[evGW@r2SCAN] monoclinic Ga3B2As4Sb in #8: calculated min. direct gap = 1.393 eV
[PBEsol+SOC] B2 NiMn, [001] axis strained uniaxially by +1%: D(E) averaged from about 0.2 eV below to about 0.2 eV above EF = 0.761 states/eV per atom, maximum site-projected spin moment = 3.418 μB, maximum on-site orbital magnetic moment (absolute value) = 0.048 μB